First-principles data

When Br6Cl3Cs3Sb2 (No. 164) is calculated with r²SCAN+rVV10, the incompressibility is 18 GPa. We ran r²SCAN on In5Pd7 (No. 12) and found that its shear modulus μ is 27 GPa and its Young's modulus (Y) is 77 GPa. We ran r²SCAN+rVV10 on Zn3TeSe2O4 (P1) and found that its ρ is 5.16 g cm⁻³, its energy above the convex hull of competing phases is 84 meV per atom and its cohesive energy per atom is 3.54 eV atom⁻¹. When NiAs-type vanadium monotelluride is calculated with r²SCAN+rVV10, the E_form is -0.64 eV atom⁻¹.